Simulation summary

Q: What does HSE06 give for Sr2CaAsCl3 in P4/mmm?
A: The calculated bandgap is 2.39 eV.

Q: What does r²SCAN give for La3Rh4Si4 in I-43m?
A: The calculated bandgap is 0.00 eV.